DFT results

Q: What does DFT (r2SCAN) give for a-SiBBaOx (Si:B:Ba = 64:28:8) (remark: a learned potential made the glass)?
A: The static dielectric constant is 4.71.

Task: estimate the DFT (r2SCAN) result for amorphous Sb20Ge10Te48Se22 (remark: a learned potential made the glass).
Answer: static dielectric constant 29.0

Task: estimate the r²SCAN with HSE06's shift result for a-TaNbBaOx (Ta:Nb:Ba = 55:37:8) (remark: a learned potential made the glass).
Answer: calculated Tauc gap 4.40 eV and refractive index at 633 nm 2.117

Task: estimate the DFT (r2SCAN) result for amorphous Ge32Se52Te16 (remark: a learned potential made the glass).
Answer: static dielectric constant 11.4

Q: What does hybrid DFT (HSE06) give for a-Mg-Si-O-N (cation ratio Mg:Si = 50:50, N/(N+O) = 0.28) (remark: a learned potential made the glass)?
A: The calculated gap with tail states is 4.25 eV.

Task: estimate the r²SCAN with HSE06's shift result for amorphous Ge34As28Se38 (remark: a learned potential made the glass; this method failed a lab check: Tauc gap, between like materials).
Answer: calculated Tauc gap 0.890 eV

Task: estimate the DFT (r2SCAN) result for a-SiPAlOx (Si:P:Al = 50:28:22) (remark: a learned potential made the glass).
Answer: static dielectric constant 4.12

Q: What does DFT (r2SCAN) give for a-NbSiGeOx (Nb:Si:Ge = 67:23:10) (remark: a learned potential made the glass)?
A: The static dielectric constant is 13.1.